Relaxed structures from a DFT study of these cases:
- interstitial B in Nb (Im-3m)
- a neutral Nb vacancy in Nb (Im-3m)
- B trapped at a vacancy in Nb (Im-3m)
- B migration by the interstitial mechanism in Nb (Im-3m)

They can include metastable forms, forms that only their symmetry keeps from distorting, and reference structures, such as a clean host or a free molecule. Many lattices were held, and may come from another functional. Learned potentials proposed many of the starting structures, and made any amorphous part.

A supercell (1 B and 108 Nb atoms), relaxed in r2SCAN:
109
Lattice="9.9616 -9.9616 0 0 9.9616 -9.9616 9.9616 0 9.9616" pbc="T T T"
Nb 3.314 6.651 -9.949
Nb 7.822 1.656 -8.293
Nb 4.932 4.994 -8.299
Nb 1.682 8.33 -8.298
Nb 9.966 0.044 -6.681
Nb 3.317 6.654 -6.652
Nb 9.961 -3.279 -6.633
Nb 6.53 3.375 -6.586
Nb 8.288 -1.669 -4.969
Nb 11.637 -1.667 -4.971
Nb 4.934 1.662 -4.966
Nb 8.283 1.661 -5.004
Nb 11.643 1.66 -5.005
Nb 1.651 4.993 -4.975
Nb 4.973 4.985 -4.976
Nb 8.291 4.989 -4.966
Nb 4.994 8.302 -4.978
Nb 9.961 -0.007 -3.359
Nb 9.966 3.325 -3.356
Nb 9.963 -6.633 -3.279
Nb 6.645 -3.318 -3.321
Nb 9.962 -3.32 -3.32
Nb 13.279 -3.321 -3.318
Nb 3.312 0.015 -3.314
Nb 6.647 0.009 -3.326
Nb 13.279 0.013 -3.329
Nb 3.315 3.314 -3.311
Nb 6.65 3.308 -3.322
Nb 13.275 3.311 -3.326
Nb 6.649 6.643 -3.32
Nb 8.287 -4.972 -1.667
Nb 11.636 -4.97 -1.669
Nb 4.99 -1.661 -1.661
Nb 8.312 -1.67 -1.664
Nb 11.613 -1.664 -1.67
Nb 14.934 -1.661 -1.661
Nb 5.027 1.662 -1.67
Nb 8.336 1.66 -1.689
Nb 11.593 1.66 -1.692
Nb 14.894 1.662 -1.669
Nb 4.999 4.983 -1.659
Nb 8.313 4.986 -1.663
Nb 11.614 4.986 -1.663
Nb 8.291 8.288 -1.666
Nb 1.679 1.662 -1.632
Nb 3.436 3.375 -0.051
Nb 9.962 -9.92 0.043
Nb 9.957 -6.682 0.043
Nb 9.963 -3.36 -0.007
Nb 6.645 -3.33 0.013
Nb 13.277 -3.327 0.009
Nb 16.612 -3.315 0.016
Nb 3.431 -0.05 -0.05
Nb 16.492 -0.051 -0.05
Nb 6.703 -0.012 -0.014
Nb 9.962 -0.01 -0.01
Nb 13.22 -0.014 -0.012
Nb 6.711 3.335 -0.01
Nb 9.963 3.33 -0.007
Nb 13.218 3.335 -0.01
Nb 16.491 3.37 -0.046
Nb 9.966 6.68 -0.002
B 9.961 -8.301 1.659
Nb 12.101 -8.294 1.658
Nb 8.28 -5.006 1.66
Nb 11.64 -5.005 1.661
Nb 14.989 -4.967 1.662
Nb 5.03 -1.669 1.662
Nb 8.331 -1.692 1.66
Nb 11.588 -1.69 1.661
Nb 14.896 -1.67 1.662
Nb 18.245 -1.633 1.662
Nb 5.132 1.663 1.662
Nb 8.327 1.663 1.662
Nb 11.596 1.661 1.663
Nb 14.791 1.662 1.664
Nb 8.336 5.014 1.663
Nb 11.593 5.016 1.663
Nb 9.962 -6.682 3.28
Nb 9.958 -3.357 3.324
Nb 6.649 -3.326 3.311
Nb 13.274 -3.323 3.308
Nb 16.609 -3.311 3.314
Nb 6.705 -0.011 3.335
Nb 9.961 -0.007 3.331
Nb 13.213 -0.01 3.335
Nb 6.703 3.338 3.337
Nb 9.962 3.333 3.334
Nb 13.22 3.336 3.339
Nb 13.393 -6.587 3.375
Nb 16.487 -0.051 3.376
Nb 3.432 -0.047 3.371
Nb 14.992 -8.3 4.995
Nb 11.633 -4.966 4.989
Nb 14.952 -4.976 4.985
Nb 18.273 -4.975 4.993
Nb 8.31 -1.663 4.986
Nb 11.611 -1.664 4.986
Nb 14.925 -1.659 4.983
Nb 8.331 1.663 5.017
Nb 11.588 1.662 5.014
Nb 9.962 -3.32 6.642
Nb 13.276 -3.32 6.643
Nb 16.611 -9.949 6.651
Nb 16.607 -6.652 6.654
Nb 9.958 -0.003 6.68
Nb 18.242 -8.299 8.33
Nb 14.931 -4.978 8.303
Nb 11.633 -1.667 8.289

A supercell (1 B and 107 Nb atoms), relaxed in r2SCAN:
108
Lattice="9.9616 -9.9616 0 0 9.9616 -9.9616 9.9616 0 9.9616" pbc="T T T"
Nb 8.361 1.614 -8.362
Nb 1.623 8.352 -8.351
Nb 4.985 4.975 -8.284
Nb 9.952 -0.018 -6.721
Nb 3.326 3.316 -6.635
Nb 6.645 3.312 -6.63
Nb 3.325 6.63 -6.629
Nb 6.647 6.63 -6.63
Nb 8.299 -1.664 -5.001
Nb 11.621 -1.659 -5.023
Nb 8.318 1.647 -5.025
Nb 4.985 1.653 -4.974
Nb 11.629 1.661 -5.047
Nb 1.661 4.976 -4.975
Nb 4.986 4.963 -4.963
Nb 8.299 4.973 -4.973
Nb 4.984 8.283 -4.975
Nb 9.958 -6.65 -3.31
Nb 6.629 -3.319 -3.31
Nb 9.963 -3.316 -3.327
Nb 3.305 0.003 -3.306
Nb 6.649 -0.003 -3.319
Nb 9.984 0.017 -3.346
Nb 13.305 0.011 -3.345
Nb 3.323 3.311 -3.311
Nb 6.652 3.308 -3.308
Nb 9.978 3.339 -3.338
Nb 3.326 6.635 -3.316
Nb 6.644 6.63 -3.312
Nb 8.297 -4.995 -1.662
Nb 11.624 -4.995 -1.671
Nb 4.96 -1.66 -1.654
Nb 14.987 -1.65 -1.659
Nb 8.314 -1.649 -1.677
Nb 11.645 -1.635 -1.692
Nb 4.964 1.657 -1.657
Nb 8.33 1.681 -1.679
Nb 11.658 1.694 -1.692
Nb 15.003 1.668 -1.668
Nb 4.985 4.974 -1.653
Nb 11.629 5.047 -1.661
Nb 1.577 1.585 -1.583
Nb 8.318 5.025 -1.647
Nb 8.358 8.36 -1.615
Nb 6.666 -6.651 0.003
Nb 9.956 -6.593 -0.003
Nb 3.312 -3.296 0.01
Nb 6.643 -3.316 0.007
Nb 9.967 -3.288 -0.016
Nb 13.279 -3.31 -0.009
Nb 16.6 -3.32 0.012
Nb 3.359 -0.005 0.005
Nb 6.669 0.009 -0.007
Nb 9.979 0.023 -0.02
Nb 13.303 0.026 -0.024
Nb 16.676 -0.01 0.01
Nb 3.304 3.307 -0.004
Nb 6.648 3.32 0.003
Nb 9.984 3.348 -0.015
Nb 13.306 3.346 -0.011
Nb 9.951 6.726 0.018
B 19.714 -0.236 0.218
Nb 11.55 -8.374 1.55
Nb 11.611 -4.996 1.647
Nb 11.631 -1.636 1.638
Nb 11.645 1.694 1.637
Nb 8.294 -4.994 1.664
Nb 14.924 -4.986 1.665
Nb 4.97 -1.671 1.672
Nb 8.304 -1.65 1.653
Nb 14.953 -1.653 1.654
Nb 18.254 -1.663 1.665
Nb 4.959 1.654 1.661
Nb 8.314 1.68 1.652
Nb 14.988 1.659 1.651
Nb 8.299 5.003 1.664
Nb 11.621 5.025 1.659
Nb 9.958 -6.654 3.29
Nb 13.271 -6.641 3.299
Nb 9.952 -3.31 3.311
Nb 13.251 -3.311 3.311
Nb 16.568 -3.339 3.34
Nb 19.911 -3.324 3.325
Nb 3.312 -0.011 3.296
Nb 6.643 -0.006 3.318
Nb 9.967 0.018 3.292
Nb 13.279 0.01 3.311
Nb 16.601 -0.012 3.321
Nb 6.629 3.31 3.319
Nb 9.963 3.328 3.318
Nb 14.943 -8.301 4.971
Nb 11.615 -4.969 4.969
Nb 14.922 -4.978 4.977
Nb 18.243 -4.988 4.988
Nb 8.294 -1.663 4.996
Nb 14.924 -1.665 4.986
Nb 11.61 -1.646 4.997
Nb 8.298 1.663 4.998
Nb 11.624 1.671 4.998
Nb 13.291 -6.622 6.621
Nb 16.609 -6.64 6.64
Nb 13.271 -3.3 6.64
Nb 9.956 0.003 6.599
Nb 9.958 -3.291 6.654
Nb 6.665 -0.003 6.652
Nb 14.944 -4.971 8.301
Nb 18.364 -8.364 8.366
Nb 11.553 -1.552 8.374

A supercell (1 B and 107 Nb atoms), relaxed in r2SCAN:
108
Lattice="9.9616 -9.9616 0 0 9.9616 -9.9616 9.9616 0 9.9616" pbc="T T T"
Nb 3.319 6.649 -9.947
Nb 8.375 1.596 -8.394
Nb 4.991 4.966 -8.284
Nb 1.65 8.314 -8.313
Nb 9.966 -0.025 -6.721
Nb 3.33 3.303 -6.633
Nb 6.652 3.304 -6.641
Nb 0 6.631 -6.631
Nb 3.338 6.613 -6.616
Nb 6.655 6.626 -6.628
Nb 3.318 9.942 -6.649
Nb 8.302 -1.663 -5.008
Nb 11.624 -1.666 -5.005
Nb 4.985 1.647 -4.977
Nb 8.315 1.647 -5.036
Nb 11.624 1.656 -5.04
Nb 1.668 4.968 -4.968
Nb 4.992 4.957 -4.962
Nb 8.305 4.972 -4.977
Nb 4.989 8.278 -4.967
Nb 9.958 -6.649 -3.306
Nb 6.632 -3.319 -3.314
Nb 9.96 -3.312 -3.322
Nb 13.289 -3.329 -3.303
Nb 6.636 0 -3.326
Nb 9.966 0.02 -3.344
Nb 13.294 0.007 -3.335
Nb 3.318 3.309 -3.308
Nb 6.646 3.313 -3.316
Nb 9.969 3.34 -3.34
Nb 6.647 6.635 -3.308
Nb 8.293 -4.987 -1.666
Nb 11.622 -4.99 -1.665
Nb 4.945 -1.658 -1.651
Nb 14.976 -1.652 -1.656
Nb 8.295 -1.639 -1.678
Nb 11.627 -1.632 -1.684
Nb 4.94 1.654 -1.654
Nb 8.305 1.687 -1.68
Nb 11.634 1.696 -1.689
Nb 14.984 1.669 -1.669
Nb 4.982 4.976 -1.651
Nb 11.625 5.039 -1.658
Nb 1.558 1.591 -1.582
Nb 8.312 5.034 -1.649
Nb 8.363 8.382 -1.601
Nb 6.664 -6.651 -0.002
Nb 13.256 -6.654 0
Nb 9.957 -6.579 -0.003
Nb 6.639 -3.314 0.005
Nb 9.957 -3.279 -0.012
Nb 13.275 -3.306 -0.001
Nb 16.605 -3.309 0.012
Nb 3.3 -0.015 0.012
Nb 6.641 0.014 -0.008
Nb 9.962 0.029 -0.018
Nb 13.28 0.025 -0.019
Nb 16.621 -0.008 0.004
Nb 6.634 3.327 0
Nb 13.296 3.337 -0.008
Nb 9.966 3.351 -0.015
Nb 9.964 6.733 0.021
B 9.958 9.654 0.225
Nb 11.552 -8.366 1.571
Nb 11.619 -1.635 1.645
Nb 18.275 -1.644 1.644
Nb 8.295 1.685 1.65
Nb 11.628 1.692 1.642
Nb 8.297 -4.994 1.662
Nb 11.615 -4.989 1.654
Nb 14.928 -4.986 1.667
Nb 4.967 -1.674 1.673
Nb 14.951 -1.657 1.658
Nb 8.291 -1.644 1.654
Nb 4.941 1.649 1.659
Nb 14.981 1.657 1.651
Nb 8.301 5.011 1.663
Nb 11.625 5.008 1.665
Nb 9.963 -6.657 3.287
Nb 13.273 -6.644 3.307
Nb 16.591 -6.65 3.32
Nb 9.957 -3.309 3.313
Nb 13.259 -3.314 3.312
Nb 16.58 -3.336 3.335
Nb 6.638 -0.007 3.32
Nb 9.956 0.018 3.294
Nb 13.277 0.002 3.312
Nb 16.609 -0.014 3.309
Nb 9.96 3.325 3.32
Nb 14.942 -8.307 4.974
Nb 11.621 -4.975 4.972
Nb 14.93 -4.983 4.978
Nb 18.251 -4.987 4.987
Nb 8.297 -1.662 5.001
Nb 11.614 -1.652 4.996
Nb 14.93 -1.671 4.984
Nb 8.295 1.664 5
Nb 11.62 1.665 5.001
Nb 13.286 -6.63 6.626
Nb 16.606 -6.641 6.641
Nb 13.276 -3.311 6.64
Nb 9.958 0.002 6.6
Nb 9.962 -3.291 6.656
Nb 6.661 -0.002 6.653
Nb 13.259 -0.002 6.656
Nb 14.944 -4.975 8.301
Nb 18.351 -8.363 8.37
Nb 11.561 -1.58 8.361
